First-principles data

Within HSE06 ΔSCF on r²SCAN+rVV10 geometries, a surface Si atom (bonded to 3 Si, and to B of the adsorbate; 0.3 Å below the adsorbate-free surface's top heavy atom) beside intact adsorbed BH3 on adsorbate-free Si(100) with buckled Si-Si dimers in a p(2×2) arrangement (coverage 0.85 per nm²) (remark: its lab check passed, but had no case like this; partly dissociated, with a bond stretched by over 18%) is found to have a Si 2p3/2 core ionization energy (relative to the vacuum level of the surface with no adsorbate, calibrated using one experimental peak) of 104.09 eV and a Si 2p3/2 core-level shift with respect to the substrate line of -0.20 eV. A Si atom (in Cl2HSi; bonded to H and 2 Cl, and to N of the surface) of the adsorbed product of the step N-H* + SiHCl3 → N-SiHCl2* + HCl on Si₃N₄(0001) (β phase, NH₂: 6.0 nm⁻², NH: 6.0 nm⁻²) (coverage 0.67 per nm²) was studied in PBEsol ΔSCF on r²SCAN+rVV10 geometries (remark: its lab check passed, but had no case like this; the product may have lower forms), where its Si 2p3/2 core ionization energy (relative to the vacuum level of the surface with no adsorbate, calibrated using one experimental peak) equals 106.48 eV and its Si 2p3/2 core-level shift with respect to the substrate line equals 1.93 eV. Within PBEsol ΔSCF on r²SCAN+rVV10 geometries, a surface Si atom (bonded to O and 2 C, and to O of the adsorbate; 1.3 Å below the adsorbate-free surface's top heavy atom) beside reacted acetic acid (turned into C3H7O2 (with CH3 from the slab, on Si)) on amorphous SiO2 with 2.1 OSiMe3 and 2.1 OH per nm² (coverage 0.69 per nm²) (remark: its lab check passed, but had no case like this; one small patch, and a learned potential made the glass; the surface is metastable, as it has a lower form; other products may be lower) is found to have a Si 2p3/2 core ionization energy (relative to the vacuum level of the surface with no adsorbate, calibrated using one experimental peak) of 106.07 eV and a Si 2p3/2 core-level shift with respect to the substrate line of -2.05 eV. Within HSE06 ΔSCF on r²SCAN+rVV10 geometries, a Si atom (in C4H12NSi; bonded to 2 H and N, and to O of the surface) of the adsorbed product of the step O-H* + SiH2(NEt2)2 → O-SiH2(NEt2)* + HNEt2 on surface-hydroxylated m-ZrO₂(1̄11) (4.5 OH_br/nm²) (coverage 0.75 per nm²) (remark: its lab check passed, but had no case like this; the product may have lower forms) is found to have a Si 2p3/2 core ionization energy (relative to the vacuum level of the surface with no adsorbate, calibrated using one experimental peak) of 106.17 eV.